Calculated properties

With r²SCAN ΔSCF on r²SCAN+rVV10 geometries, we obtain for a Co atom (in C3CoO3; bonded to 3 C, and to 2 Si and Ti of the surface) of reacted Co(CO)3(NO) (split into C3CoO3 (on Si and Ti), N (on Si and Ti) and O (on Si and Ti)) on bare C54-phase TiSi₂(001) (coverage 0.64 per nm²) (remark: its lab check passed, but had no case like this; the thin slab distorts; the surface is metastable, as it has a lower form; its calibration, in a metal, may not carry over; other products may be lower; less sure for a transition metal in a compound) a BE(Co 2p3/2) relative to the Fermi edge with single-line experimental calibration of 780.01 eV.
With r²SCAN ΔSCF on r²SCAN+rVV10 geometries, we obtain for a Co atom (in C11H10Co2O5; bonded to 4 C and Co, and to 2 W of the surface) of the adsorbed product of the step CCTBA → CO* + C11H10Co2O5* (CCTBA dissociates at its Co-C bond) on clean (110) surface of tungsten (coverage 0.88 per nm²) (remark: its lab check passed, but had no case like this; its calibration, in a metal, may not carry over; the product may have lower forms; less sure for a transition metal in a compound) a BE(Co 2p3/2) relative to the Fermi edge with single-line experimental calibration of 778.88 eV.
Calculations on a Co atom (in C2CoNO3; bonded to 2 C and N, and to 2 Ir of the surface) of reacted Co(CO)3(NO) (split into C2CoNO3 (on Ir) and CO (on Ir)) on clean (111) surface of iridium (coverage 0.98 per nm²) with PBEsol ΔSCF on r²SCAN+rVV10 geometries (remark: its lab check passed, but had no case like this; its calibration, in a metal, may not carry over; other products may be lower; less sure for a transition metal in a compound) yield a BE(Co 2p3/2) relative to the Fermi edge with single-line experimental calibration of 778.95 eV.
Calculations on a Co atom (in C5H5Co; bonded to 5 C, and to 3 Rh of the surface) of the adsorbed product of the step Co(C5H5)(CO)* → Co(C5H5)* + CO* (earlier: CoCp(CO)2 dissociates at its bond to CO) on clean (111) surface of rhodium (coverage 1.01 per nm²) with RPBE ΔSCF on r²SCAN+rVV10 geometries (remark: its lab check passed, but had no case like this; may be in another magnetic state; its calibration, in a metal, may not carry over; the product may have lower forms; less sure for a transition metal in a compound) yield a BE(Co 2p3/2) relative to the Fermi edge with single-line experimental calibration of 778.32 eV.